Calculated properties

## rhombohedral Bi$_4$Ir$_4$SSe$_3$ (#146)
PBEsol results
harmonic average of the effective mass of holes over crystal directions: 0.346 mₑ
Hill-averaged shear modulus G$_H$: 74.20 GPa
Hill-averaged Young's modulus: 188.7 GPa
highest Γ-point phonon frequency of the simulation cell: 301.4 cm^-1
enthalpy of mixing ΔH$_{mix}$ from the P213 end members IrBiSe and IrBiS: 7.550 meV per atom
ν$_H$: 0.271

## hexagonal CsLiTe (#187)
PBEsol results
remark: doubtful
harmonic average of the effective mass of holes over crystal directions: 0.862 mₑ

## CsRbNa2Zr2O6 (Amm2)
r2SCAN+D3(BJ) results
remark: doubtful
harmonic average of the effective mass of holes over crystal directions: 1.844 mₑ

## orthorhombic Ge$_2$S$_3$Sn$_2$Te (#38)
rVV10 results
harmonic average of the effective mass of holes over crystal directions: 0.355 mₑ

## cubic Ba$_3$GeO$_5$ (#215)
HSE06 results
remark: doubtful
harmonic average of the effective mass of holes over crystal directions: 1.021 mₑ

## triclinic BaO$_3$Sb (#2)
r²SCAN results
remark: doubtful
harmonic average of the effective mass of holes over crystal directions: 0.655 mₑ

## monoclinic Li$_5$O$_5$V (#12)
rev-vdW-DF2 results
remark: doubtful
harmonic average of the effective mass of holes over crystal directions: 1.509 mₑ

## triclinic In$_2$P$_2$S$_2$Se$_3$Te$_3$ (#1)
r2SCAN+D4 results
harmonic average of the effective mass of holes over crystal directions: 0.683 mₑ